{"compound": "Cd3Pt4In", "space_group": "I4/mmm", "method": "optB86b-vdW", "remark": "doubtful: it includes the strain energy of another functional's geometry", "formation energy per atom [eV atom⁻¹]": -0.35}
{"compound": "Nb4Mn", "space_group": "I4/m", "method": "HISS", "frequency of the lowest Γ-point optical mode (negative values denote imaginary frequencies) [cm⁻¹]": 155.6}
{"compound": "aluminum orthoniobate", "space_group": "F-43m", "system": "at 8 GPa", "method": "r2SCAN", "static dielectric constant": 3.8, "experiment": "AlNbO4 (C2/m) at ambient pressure: static permittivity 12 (ceramic, microwave frequency)"}
{"compound": "CdTiSO6", "space_group": "P312", "method": "PET-OMAD-S+D3(BJ) (machine-learned potential)", "frequency of the lowest Γ-point optical mode (negative values denote imaginary frequencies) [cm⁻¹]": 71.36}
{"compound": "AsSBr", "space_group": "P-1", "system": "at 2 GPa", "method": "r²SCAN+D3(BJ)", "remark": "doubtful: it relaxed to a cell whose proportions differ from the given one's by over 8%", "computed minimum direct band gap [eV]": 1.754}
{"compound": "Hf3S3SeTe2", "space_group": "P31m", "system": "+3.38% shear strain between [11-20] and [0001]", "method": "r²SCAN+D3(BJ)", "frequency of the lowest Γ-point optical mode (negative values denote imaginary frequencies) [cm⁻¹]": 62.10}
{"compound": "In5Zn", "space_group": "Cmmm", "method": "MACE-MPA-0 (machine-learned potential)", "remark": "doubtful: it relaxed to a cell whose proportions differ from the given one's by over 8%", "compression modulus [GPa]": 35}
{"compound": "Os2O5", "space_group": "C2/m", "method": "PBEsol", "remark": "without LO-TO splitting", "highest Γ-point phonon frequency [cm⁻¹]": 867}
{"compound": "Mg4Cd2TeSe5", "space_group": "P1", "method": "WC", "formation energy per atom [eV atom⁻¹]": -0.96}
{"compound": "TiCrMo", "space_group": "Imma", "method": "HSEsol", "DOS within ~0.4 eV of E_F [states/eV per atom]": 0.434, "highest Γ-point phonon frequency of the simulation cell [cm⁻¹]": 399.7, "energy of mixing ΔE_mix (reference states: TiCr2 and TiMo2, both in space group Fd-3m) [meV/atom]": 30.93}
{"compound": "Cu2Ag", "space_group": "Fd-3m", "method": "rMS-RPBEl", "computed band gap [eV]": 0.00}
{"compound": "Sc2GaN3", "space_group": "I4/mmm", "system": "-1% biaxial strain in the (001) plane", "method": "PBEsol", "E_strained − E_unstrained [meV/atom]": 2.713, "mean biaxial stress (tension positive) [GPa]": -4.177}